Calculated properties

| Compound | Space group | Functional | Pugh's ductility index (B/G) | Longitudinal wave speed c_L [km/s] | Sound velocity v_T (shear mode) [km/s] | Debye sound velocity v_D [km/s] | Debye temperature θ_D [K] | Minimum phonon thermal conductivity [W/mK] |
|---|---|---|---|---|---|---|---|---|
| Ba2CoTiO6 | C2/m, #12 | r²SCAN+U | 2.35 | 5.68 | 2.96 | 3.31 | 416 | 1.1 |
| beta-vanadyl phosphate | Pnma, #62 | r²SCAN | 1.34 | 5.59 | 3.42 | 3.77 | 492 | 1.3 |